Computed values

* Ru diffusion in bulk Ir: GGA-PBEsol (remark: the same calculation in r2SCAN missed its lab check) energy of the substitutional Ru above the most stable state of Ru there 0.00 eV